DFT results

Formula & Symmetry & Theory & Remark & Result & lab value \\
\hline
trigonal ZnCuLaP$_{2}$ & P3m1 & HSE06 hybrid DFT & - & calculated smallest direct band-gap energy E$_{g}$,dir 1.34 eV & - \\
akimotoite (magnesium metasilicate) & - & HSE06 hybrid DFT & - & calculated smallest direct band-gap energy E$_{g}$,dir 8.30 eV; density 3.82 g/cc; E$_{hull}$ (compound itself excluded from the hull) 108 meV per atom & density = 3.81 g/cm³ (ilmenite, from X-ray cell); MgSiO3 (enstatite, Pbca): band gap = 8.8 eV (300 K, normal-incidence specular reflectance) \\
tetragonal PtNd$_{2}$BaO$_{5}$ & P4/mbm & HSE06 hybrid DFT & 4f levels left out & calculated smallest direct band-gap energy E$_{g}$,dir 3.95 eV & - \\
KNaTeO4 & Pmc21 & HSE06 hybrid DFT & - & calculated smallest direct band-gap energy E$_{g}$,dir 3.50 eV & - \\
monoclinic dilithium hexafluorozirconate (Li$_{2}$ZrF$_{6}$) & C2/c & HSE06 hybrid DFT & - & calculated smallest direct band-gap energy E$_{g}$,dir 7.96 eV & - \\
monoclinic Hg$_{2}$LuNaO$_{4}$ & P2/c & r2SCAN meta-GGA & - & calculated smallest direct band-gap energy E$_{g}$,dir 2.75 eV & - \\
rhombohedral GaInCr$_{4}$Sc$_{2}$ & R-3m & HSE06 hybrid DFT & - & calculated smallest direct band-gap energy E$_{g}$,dir 1.81 eV & - \\
monoclinic AuSiP & Cc & r2SCAN+D4 & - & calculated smallest direct band-gap energy E$_{g}$,dir 0.88 eV & - \\
rhombohedral WVLiO$_{6}$ & R3 & HSE06 hybrid DFT & - & calculated smallest direct band-gap energy E$_{g}$,dir 3.91 eV & - \\
trigonal Sm$_{2}$CF$_{2}$ & P-3m1 & r2SCAN meta-GGA & 4f levels left out & calculated smallest direct band-gap energy E$_{g}$,dir 1.25 eV & - \\
AlRhO3 & C2/m & r2SCAN meta-GGA & - & calculated smallest direct band-gap energy E$_{g}$,dir 1.82 eV & - \\
Cs2KSb & P63/mmc & HSE06 hybrid DFT & - & calculated smallest direct band-gap energy E$_{g}$,dir 0.98 eV & - \\
monoclinic NbTaO$_{4}$Br$_{2}$ & Pm & HSE06+D3 & - & calculated smallest direct band-gap energy E$_{g}$,dir 2.59 eV; density 6.18 g/cc; E$_{hull}$ (compound itself excluded from the hull) 1 meV per atom & - \\
monoclinic CsH$_{2}$F$_{3}$ & C2 & r2SCAN meta-GGA & - & calculated smallest direct band-gap energy E$_{g}$,dir 8.02 eV & - \\
La4AuO4I3 & Amm2 & HSE06 hybrid DFT & - & calculated smallest direct band-gap energy E$_{g}$,dir 3.39 eV & - \\
LiSbSiO5 & Cc & r2SCAN meta-GGA & - & calculated smallest direct band-gap energy E$_{g}$,dir 3.91 eV & - \\